{"formula": "TiRhIr2Al8 intermetallic", "sg": "P4/mmm", "xc": "r2SCAN meta-GGA", "theoretical band gap E_g [eV]": 0.0}
{"formula": "MoI3 (molybdenum iodide)", "sg": "C2/m", "xc": "PBEsol+DMFT", "theoretical band gap E_g [eV]": 1.4}